Computed values

r²SCAN+rVV10 predicts that the reaction H2O(g) → OH* + H* (dissociative adsorption) at facing atoms of two dimer rows (bare Si and bare Si) on clean Si(001)-(2×1) surface (in-plane supercell area of 2.36 nm²) (remark: a state with two lone dangling bonds may have a lower, spin-polarized form) has a zero-point correction to the overall reaction energy from separated reactants to product of 0.03 eV.